Simulation summary

We ran DFT-PBEsol on Y3Se [C2/m, no. 12] and found that its volume is 28.3 A^3/atom.

We ran DFT (r2SCAN) on GeHfO3 [R3m, no. 160] and found that its volume is 14.1 A^3/atom.

We ran DFT-PBEsol on Ti2V2O7 [C2/m, no. 12] and found that its volume is 11.9 A^3/atom.

When RuCrP2 [Pmc21] is calculated with DFT-PBEsol, the volume is 12.4 A^3/atom.

We ran DFT-PBEsol on CoSrSeO6 [P312, no. 149] and found that its volume is 12.2 A^3/atom.

When NiRhCaSi2 [I-4m2, no. 119] is calculated with DFT-PBEsol, the volume is 15.6 A^3/atom.

When In2AlMnBa [P4/mmm, no. 123] is calculated with hybrid DFT (HSE06), the volume is 24.4 A^3/atom.

We ran WC on CsBr2 [I4/mmm, no. 139] and found that its volume is 42.0 A^3/atom.